According to HISS+SOC, a (11-20) slab of ordered In0.75Ga0.25As in P3m1 (10.5 Å film) has a conduction band minimum below the vacuum level of 3.87 eV.
At the rev-vdW-DF2 level, a two-dimensional crystal of ordered Hf0.5Zr0.5SSe in Cm (3 layers) (remark: doubtful) shows a conduction band minimum below the vacuum level of 5.43 eV.
According to SG4, a (100) slab of copper cadmium germanium sulfide in I-42m (8.2 Å film) has a conduction band minimum below the vacuum level of 4.94 eV.
According to vdW-DF3-opt2, a (100) film of RbCaSb (about 11 Å thick, with Ba for the outermost Ca) has a conduction band minimum below the vacuum level of 2.25 eV.
At the r2SCAN level, a (100) slab of ordered PbSe0.75Te0.25 in Imm2 (9.3 Å film) shows a conduction band minimum below the vacuum level of 3.66 eV.
At the r2SCAN level, a (111) slab of vacancy-ordered double perovskite cesium hexabromostannate (18.7 Å film) shows a conduction band minimum below the vacuum level of 4.60 eV.
According to r2SCAN, the (10-11) surface of ZnBi2O6 in P-31m (9.7 Å film) has a conduction band minimum below the vacuum level of 7.14 eV.
At the r2SCAN level, the (001) surface of LiCrGe2O6 in C2/c (5.1 Å film) shows a conduction band minimum below the vacuum level of 4.76 eV.
At the HSE06 level, a (001) slab of BiMnCuSe3 in P2_1/m (16.5 Å film) (remark: not the ground state) shows a conduction band minimum below the vacuum level of 4.85 eV.
At the r2SCAN level, a (110) slab of Pb2HgBr4 in C2/m (4.2 Å film) shows a conduction band minimum below the vacuum level of 3.76 eV.
According to SCAN+rVV10, a two-dimensional crystal of GaBNP has a conduction band minimum below the vacuum level of 3.95 eV.
According to PBEsol, the (11-20) surface of LiO in P-6m2 (9.3 Å film) has a conduction band minimum below the vacuum level of 2.47 eV.